Calculated properties

Q: What does revTPSS give for TiAlPt10P2 [No. 139] (remark: doubtful: it includes the strain energy of another functional's geometry)?
A: The energy of mixing from TiPt5P and AlPt5P in the P4/mmm structure is 0.665 meV/atom.